We ran DD-r2SCAN on a complex of aluminum on the silicon site and hydrogen in an interstitial position in sinoite (Si2N2O) (ground-state configuration in each charge state) (remark: not checked against measurements) and found that its ε(+/0) − E_v is 0.91 eV, its shift per unit pressure of the (+1/0) defect level measured from the valence band edge, E_T − E_V is 13 meV/GPa and its pressure coefficient of the energy separation from the (+1/0) level up to the CBM is 50 meV/GPa.

We ran HISS on tantalum on the titanium site in rutile (TiO2) (M_tot = 0 μ_B at q = +1, M_tot = 1 μ_B at q = 0) (remark: depends on the cell's size; this method missed its lab check) and found that its ε(+/0) − E_v is 3.41 eV and its E_c − ε(+/0) is 0.74 eV.

When tin on the sulfur site in sphalerite (ZnS) is calculated with r2SCAN with HSE06 band edges (remark: an unsure finite-size correction; the host's gap may be too narrow), the ε(4+/2+) − E_v is 0.51 eV and the E_c − ε(4+/2+) is 2.87 eV.

We ran DD-r2SCAN on a complex of magnesium on the hafnium site and yttrium on the hafnium site in monoclinic HfO2 (ground-state configuration in each charge state) (remark: the pair may not be bound; its two charges lie on unlike sites or axes; not checked against measurements) and found that its ε(-/3-) − E_v is 1.99 eV, its shift per unit pressure of the (-1/-3) defect level measured from the valence band edge, E_T − E_V is 11 meV/GPa and its pressure coefficient of the energy separation from the (-1/-3) level up to the CBM is -4 meV/GPa.